Simulation summary

| Crystal | System | Method | Remark | ¹⁷O quadrupole coupling C_Q (eQV_zz/h) [MHz] | Quadrupole asymmetry parameter η |
|---|---|---|---|---|---|
| low-density a-InGaZnO₄ (ρ = 5.53 g/cm³) | O atom (bonded to 1 In, 1 Ga and 2 Zn at 1.84 to 2.47 Å), defect-free, quenched sample 2 | r²SCAN | such values missed their lab check; a learned potential made the glass | 3.58 | 0.70 |